Calculated properties

DFT (r2SCAN) predicts that ilmenite-type CuVO$_3$ [R$\bar{3}$] has a ρ$_{calc}$ of 5.47 g/cm3, a ΔE vs. competing phases of -7 meV atom⁻¹ and an E$_{coh}$ of 5.33 eV atom⁻¹.
derived from G0W0 with the Bethe-Salpeter equation (from r2SCAN) predicts that RbNaO [P4/nmm] has a calculated abs(E$_g$,opt − 3.9 eV) of 0.31 eV.
DFT (r2SCAN) predicts that LaZn$_2$As$_2$ [P$\bar{3}$m1] has a calculated band-gap energy of 0.00 eV.
r2SCAN+rVV10 gives BaHfF$_6$ [Cmme] a ρ$_{calc}$ of 6.15 g/cm3, a ΔE vs. competing phases of 16 meV atom⁻¹ and an E$_{coh}$ of 6.00 eV atom⁻¹.